| crystal | symmetry | system | method | remark | theoretical band gap [eV] | lab value |
|---|---|---|---|---|---|---|
| PbSnS2 (lead tin sulfide) | P-3m1, no. 164 | (10-10) surface plane, 4.7 Å thick | HSE06 | - | 1.3 | bulk PbSnS2 (Pnma): optical gap = 1.05 eV |
| TeSe2O6 | P21/c, no. 14 | - | PBE0-1/3 | - | 4.1 | - |
| Ba3Ga2 | C2/c | (110) surface, 18.4 Å film | HSE06 | - | 0.0 | - |
| (11-20) intermetallic AuSn2Bi surface | R3m, no. 160 | 6.4 Å thick | WC | - | 0.0 | - |
| intermetallic Y2Au2Bi | P4/mbm, no. 127 | - | r2SCAN+D3(BJ) | - | 0.0 | - |
| MoFe4 | I4/mmm | - | WC | - | 0.0 | - |
| (010) intermetallic Co4Pt3Ni surface | Immm, no. 71 | 5.6 Å thick | HISS | - | 0.0 | - |
| Ca2HgBr6 (calcium mercury bromide) | C2/m, no. 12 | freestanding sheet, layer count 4 | LDA | - | 1.9 | - |
| La2Ni2GeSi | P-6m2 | (11-20) surface, 4.1 Å film | HSE06 | - | 0.0 | - |
| Ru3Pt5 | P4/mmm | (110) surface, 5.8 Å film | HSE06 | - | 0.0 | - |
| CsTlCu2Cl4 (cesium thallium copper chloride) | I222, no. 23 | (100) surface plane, 11.1 Å thick | LDA | - | 2.6 | - |
| Sc2TaC2 (scandium tantalum carbide) | C2/c, no. 15 | - | r2SCAN+D3(BJ)-ATM | - | 0.0 | - |
| intermetallic MgTi2Mo | - | thin (110)-oriented layer, ~9 Å thick, indexed on the ordered crystal's axes | PBEsol | - | 0.0 | - |
| Cd2I3Br | Pm | - | HSEsol | - | 3.2 | - |
| (110) intermetallic ZrAg2In surface | Fm-3m, no. 225 | 9.5 Å thick | HSE06 | - | 0.0 | - |
| RhSn2 | I4/mcm | (101) surface, 8.5 Å film | r2SCAN | - | 0.0 | bulk RhSn2 (C16, I4/mcm): band gap = 0 eV (a metal, no gap) |
| Zr4In2N | I41/amd | (101) surface, 8.7 Å film | HSE06 | - | 0.0 | - |
| SrPdAuAsBi | P4/nmm, no. 129 | - | PBEsol | - | 0.0 | - |
| (10-10) intermetallic BaPdAg2In4 surface | R-3m, no. 166 | 5.4 Å thick | HSE06 | - | 0.0 | - |
| SrCaPdGa | Amm2 | - | HSE06 | - | 0.0 | - |
| Co2PtNi8 | C2/m | - | r2SCAN | - | 0.0 | - |
| Co2PtNi2 | - | (110) film, about 7 Å thick (on the ordered crystal's own axes) | BEEF-vdW | - | 0.0 | - |
| potassium tetrachloridoferrate(III) (KFeCl4) | P21/c, no. 14 | (001) surface plane, 14.6 Å thick | HSEsol | doubtful: the run may have ended in a false, metastable or unconverged electronic or spin state | 3.5 | - |
| Sn4PtS3Se7 | Cm, no. 8 | freestanding sheet, 1L nanosheet | rVV10 | - | 0.8 | - |